First-principles data

4H-Au in P63/mmc, +1.5% uniaxial strain along [0001] / TPSS (remark: doubtful: the k-mesh, or the interpolation on it, may be too coarse) / density of states within about 0.2 eV of the Fermi level: 0.289 states/eV per atom
germanium diselenide, 2D slab / LDA / calculated band gap: 0.0 eV